formula & symmetry & functional & result \\
\hline
orthorhombic ordered Sn0.5Ge0.5F4 & #38 & r2SCAN+rVV10 & magnetization M 0.00 μB/atom \\
monoclinic Na2B2S5 & #15 & DFT-PBE & bulk modulus B 10 GPa \\